DFT results

Mn replacing Co in inverse Heusler Fe2CoGe (1 in 8) was studied in r2SCAN meta-GGA, where its density of states within about 0.4 eV of the Fermi energy equals 0.612 states/eV per atom, its electron spin polarization in an energy window around E_F equals -31.42 %, its net spin magnetic moment per cell equals 48.37 μ_B and its largest local magnetic moment (spin contribution) equals 3.003 μ_B.
Within r2SCAN+D3(BJ), a 2D sheet of ordered HfS1.5Se0.5 [#6] (4 layers) is found to have an electron band mass of 0.44 m₀.